First-principles data

LuAuO$_{2}$ (lutetium gold oxide) (P6$_{3}$/mmc); HSE06; calculated electronic band gap: 3.55 eV
Mg$_{3}$ZnTe (magnesium zinc telluride) (R3m); r²SCAN+rVV10; mean atomic volume: 23.2 Å³ per atom
Li$_{3}$NbS$_{4}$ (lithium niobium sulfide) (Pm$\bar{3}$m); r2SCAN; mass density: 3.22 g/cc; decomposition energy ΔE$_{d}$ (compound minus competing phases): 258 meV/atom; energy of cohesion: 3.97 eV per atom; Fermi-level density of states: 0.38 per eV per atom [experimental value: Li3NbS4 (rock salt): density = 2.92 g/cm³ (powder, mechanochemically prepared, may contain amorphous phase, gas pycnometry)]
Hf7Zn (Fmm2); r2SCAN; mean atomic volume: 21.3 Å³ per atom
Mg5Hg4Sb (P4/mmm); r²SCAN+rVV10, for the best-conducting or the mean polarisation; lowest plasmon energy for the electric field along the most conductive direction or averaged over directions: 10.26 eV
ZnF$_{3}$ (zinc fluoride) (I4/mcm); PBEsol; mass density: 3.79 g/cc; Fermi-level density of states: 0.65 per eV per atom
NaTlHPO3 (C2); HSE06; calculated direct gap E$_{g}$^dir: 5.23 eV
Cs2ZnBr4 (Pnma); r²SCAN+rVV10; static relative permittivity: 7.2
ordered Cs$_{0.5}$Rb$_{0.5}$Br$_{3}$ (R$\bar{3}$m); r²SCAN with independent particles and HSE06's gap, at 589 nm; refractive-index anisotropy Δn at 589 nm (when below the direct energy gap): 1.233; refractive index n at 589 nm (below the direct band gap): 2.15
NaSbTe2 (I41/amd); r²SCAN+rVV10; magnetic moment: 0.00 μ_B/atom
CsBi5Te8 (C2/m), temperature: 300; Boltzmann equation in PET-MAD, on a structure that the potential relaxed and DFT didn't; relative coherence contribution to the lattice thermal conductivity at 300 K (BTE, machine-learned potential): 37 %; relative contribution of four-phonon processes to the scattering of heat-carrying modes at 300 K, from the Boltzmann transport equation with a machine-learned potential: 10 %; phonon mean free path at 50% cumulative lattice thermal conductivity at 300 K (BTE, machine-learning potential): 2.6 nm
SrZrWN$_{3}$ (strontium zirconium tungsten nitride) (P3m1); PBEsol; mean atomic volume: 12.3 Å³ per atom